Calculated properties

| Formula | Space group | System | Theory | Remark | Result |
|---|---|---|---|---|---|
| VFe₄AlSi₂ | #160 | R3m ordering, 25% unlike pairs | MACE-MPA-0 (machine-learned potential) | - | isotropic shear modulus μ (Hill approximation) 120.8 GPa; aggregate Young's modulus Y (VRH) 309.3 GPa; frequency of the highest optical mode at Γ in the computed cell 355.6 cm^-1; E − E(R3̄m order, 100% unlike pairs) 50.91 meV atom⁻¹; Voigt-Reuss-Hill Poisson ratio ν_VRH 0.280; polycrystalline longitudinal elastic wave velocity vl 7.605 km/s |
| FeIn₃ | #136 | - | PET-OMat-S (machine-learned potential) | - | isotropic shear modulus μ (Hill approximation) 39.80 GPa; aggregate Young's modulus Y (VRH) 101.7 GPa; elastic stiffness c11 122.9 GPa; elastic stiffness c12 51.41 GPa; elastic stiffness c13 60.01 GPa; elastic stiffness c33 99.40 GPa |
| NaS | Cmce | - | SevenNet-0 (machine-learned potential) | doubtful: it relaxed to a cell whose proportions differ from the given one's by over 8% | isotropic shear modulus μ (Hill approximation) 6.24 GPa; aggregate Young's modulus Y (VRH) 16.87 GPa; Voigt-Reuss-Hill Poisson ratio ν_VRH 0.351; polycrystalline longitudinal elastic wave velocity vl 3.793 km/s; transverse sound velocity vt of the polycrystalline aggregate 1.816 km/s; θD from elastic constants 210.3 K |
| MnSi | #221 | - | DFT (r2SCAN) | doubtful | isotropic shear modulus μ (Hill approximation) 129.2 GPa; aggregate Young's modulus Y (VRH) 331.9 GPa; elastic stiffness c11 392.7 GPa; elastic stiffness c44 151.7 GPa; Voigt-Reuss-Hill Poisson ratio ν_VRH 0.285; polycrystalline longitudinal elastic wave velocity vl 8.120 km/s |
| SnTe₃ | #123 | - | MACE-MPA-0 (machine-learned potential) | - | isotropic shear modulus μ (Hill approximation) 14.50 GPa; aggregate Young's modulus Y (VRH) 38.52 GPa; elastic stiffness c11 57.63 GPa; elastic stiffness c12 47.13 GPa; elastic stiffness c13 7.48 GPa; elastic stiffness c33 96.19 GPa |
| YHf4Co5 | P4/mmm | - | PET-OMat-S (machine-learned potential) | - | isotropic shear modulus μ (Hill approximation) 52.15 GPa; aggregate Young's modulus Y (VRH) 138.1 GPa; elastic stiffness c11 211.6 GPa; elastic stiffness c12 90.79 GPa; elastic stiffness c13 93.80 GPa; elastic stiffness c33 199.2 GPa |
| BaRa2Ga3Si3H3 | R3 | - | DFT (r2SCAN) | - | isotropic shear modulus μ (Hill approximation) 39.73 GPa; aggregate Young's modulus Y (VRH) 94.50 GPa; elastic stiffness c11 121.0 GPa; elastic stiffness c12 21.77 GPa; elastic stiffness c13 25.87 GPa |
| Fe₃Co₂Pt₄Ni₃ | #10 | - | PET-OMat-S (machine-learned potential) | - | isotropic shear modulus μ (Hill approximation) 93.72 GPa; aggregate Young's modulus Y (VRH) 231.8 GPa; Voigt-Reuss-Hill Poisson ratio ν_VRH 0.237; polycrystalline longitudinal elastic wave velocity vl 4.508 km/s; transverse sound velocity vt of the polycrystalline aggregate 2.647 km/s; θD from elastic constants 373.0 K |